First-principles data

1. Ga₂InAl₂N₅ (space group R3m), -2% biaxial strain in the (0001) plane: SevenNet-l3i5 (machine-learned potential) mean atomic volume 9.6 Å³ per atom
2. InSbSe3 (space group R3m), -1.5% biaxial strain in the (0001) plane: PBEsol+D3 mean atomic volume 24.9 Å³ per atom